DFT results

| Compound | Symmetry | System | Theory | Remark | Result |
|---|---|---|---|---|---|
| ZrI2Cl | Amm2, No. 38 | F at the Cl position, 25% F | r2SCAN+D3(BJ) | - | calculated widest gap near the Fermi level 1.062 eV; calculated gap between filled and empty levels 0.292 eV |
| Li2CrO2F | P-3m1 | neutral F vacancy, 24-atom cell | DD-r2SCANH | not the ground state | calculated widest gap near the Fermi level 3.158 eV; calculated gap between filled and empty levels 1.894 eV; net spin moment of the cell 13 μB; largest spin moment on one atom 2.904 μB |
| HgZn2SSe2 | Cm, No. 8 | neutral S vacancy, 36-atom cell | r²SCAN | - | calculated widest gap near the Fermi level 1.264 eV; calculated gap between filled and empty levels 1.264 eV |
| Cs2LiMnH6 | P-3, No. 147 | - | r²SCAN | - | calculated widest gap near the Fermi level 1.332 eV; calculated gap between filled and empty levels 0.850 eV |